{"formula": "cubic uranium platinum antimonide (U3Pt3Sb4)", "sg": "I-43d", "xc": "DFT (PBE)", "density [g/cm³]": 12.76, "energy above competing phases [meV/atom]": -79, "cohesive energy [eV/atom]": 5.22, "states at Fermi level [per eV per atom]": 1.55}
{"formula": "hexagonal dysprosium aluminate (DyAlO3)", "sg": "P63cm", "xc": "r2SCAN+rVV10", "energy of formation [eV/atom]": -3.63, "experimental value": "DyAlO3 (perovskite, Pnma): formation enthalpy -1794.6 kJ/mol, or -3.72 eV/atom (298 K)"}
{"formula": "orthorhombic CeRhZn intermetallic", "sg": "Pnma", "xc": "DFT (PBE)", "net moment [μB/atom]": 0.00}
{"formula": "Mn2ScSbO6 double perovskite", "case": "transition: Néel", "xc": "r2SCAN+rVV10 fit to orders", "Curie-Weiss temperature by the fit to orders [K]": -130, "magnon bandwidth by the fit to orders [meV]": 9, "magnon speed by the fit to orders [km/s]": 3.2}
{"formula": "La3BiSe3", "sg": "R3c", "xc": "hybrid DFT (HSE06)", "calculated band gap [eV]": 0.85}
{"formula": "MgPo", "sg": "P42/mnm", "xc": "HSEsol", "net moment [μB/atom]": 0.00}
{"formula": "LiTi2O4", "sg": "Imma", "xc": "r2SCAN+U", "density [g/cm³]": 3.68, "energy above competing phases [meV/atom]": -1}
{"formula": "hexagonal sodium silver chloride (NaAgCl2)", "sg": "P63mc", "xc": "hybrid DFT (HSE06)", "calculated least direct gap [eV]": 4.14}